Simulation summary

With LDA, we obtain for the Ag_Mg defect in cubic Mg2Ge (1 in 16) (remark: doubtful) a total spin magnetic moment of the cell of 0.473 μ_B and a maximum atom-resolved spin moment of 0.081 μ_B.

Calculations on the O_F defect (3-fold site) in KCd2F5 (space group Immm, no. 71) (1 in 20) with r2SCAN yield a total spin magnetic moment of the cell of 1 μ_B and a maximum atom-resolved spin moment of 0.868 μ_B.

Calculations on the neutral V_Si defect in a sheet of AlPSiS (48-atom cell) with r2SCAN yield a total spin magnetic moment of the cell of 2 μ_B and a maximum atom-resolved spin moment of 0.199 μ_B.

Calculations on the F_S defect (next to 2 Hf) in Sr2HfS4 (space group Pbam, no. 55) (1 in 16) with HSE06 (remark: doubtful) yield a total spin magnetic moment of the cell of 0.500 μ_B and a maximum atom-resolved spin moment of 0.106 μ_B.

With LDA, we obtain for the Sb_Te defect (4-fold site) in K6InTe4Cl (space group P6_3mc, no. 186) (1 in 8) a total spin magnetic moment of the cell of 1 μ_B and a maximum atom-resolved spin moment of 0.249 μ_B.

Calculations on a neutral Ga vacancy in PdCuGaO4 (space group Imma) (28-atom cell) with r2SCAN yield a total spin magnetic moment of the cell of 3 μ_B and a maximum atom-resolved spin moment of 0.534 μ_B.

Calculations on the N_O defect (site 3 of 7) in La2Zr2GeO9 (space group C2/m, no. 12) (1 in 18) with PBEsol yield a total spin magnetic moment of the cell of 1 μ_B and a maximum atom-resolved spin moment of 0.552 μ_B.

With LDA, we obtain for Cd substituting for Y in scheelite-type YVO4 (space group I41/a) (1 in 4) (remark: doubtful) a total spin magnetic moment of the cell of 0.000 μ_B and a maximum atom-resolved spin moment of 0.000 μ_B.

With LDA, we obtain for the P_O defect in MgHOF (space group Pnma, no. 62) (1 in 8) (remark: doubtful: the moment doesn't fit the electron count, so bands are partly filled on this k-mesh) a total spin magnetic moment of the cell of 0.878 μ_B and a maximum atom-resolved spin moment of 0.565 μ_B.

With PBEsol, we obtain for a neutral Na vacancy in CsKNa2Te2 (space group P4mm) (24-atom cell) (remark: doubtful: the moment doesn't fit the electron count, so bands are partly filled on this k-mesh) a total spin magnetic moment of the cell of 0.790 μ_B and a maximum atom-resolved spin moment of 0.112 μ_B.

With r2SCAN+rVV10, we obtain for vanadium at the Zr position in ZrS3 (space group P2_1/m, no. 11) (1 in 8) a total spin magnetic moment of the cell of 1 μ_B and a maximum atom-resolved spin moment of 1.225 μ_B.

Calculations on the neutral V_Se defect (site 2 of 2) in AgSe2O5 (space group P-1, no. 2) (32-atom cell) with r2SCAN+D3(BJ) yield a total spin magnetic moment of the cell of 0.011 μ_B and a maximum atom-resolved spin moment of 0.541 μ_B.